Computed values

## LuAl₃O₆ in P6₃/m
r2SCAN results
heat of formation: -3.35 eV/atom

## NiPd₅ in P4/mmm
r2SCAN results
heat of formation: -0.01 eV/atom

## ZnInHfN₃ in Pm
r2SCAN results
remark: the magnetic order is undecided
max. atomic moment: 0.12 μB
saturation magnetization: 0.00 T
magnitude of the spin polarisation of the Fermi-level density of states: 28 %

## YMgFe2 in P4mm
r2SCAN results
heat of formation: 0.19 eV/atom

## BeMn3O4 in Pmn21
r2SCAN+U results
modulus of elasticity in shear: 41 GPa
tensile modulus: 112 GPa

## Sc₂WO₅ in Pnnm
r2SCAN results
total magnetic moment per atom: 0.00 μB per atom

## Nb₈Fe₇IrSb₈ in Imm2
r2SCAN results
average volume per atom: 17.8 Å3/atom

## MgTiO₂ in P6₃/mmc
HSE06 results
total magnetic moment per atom: 0.00 μB per atom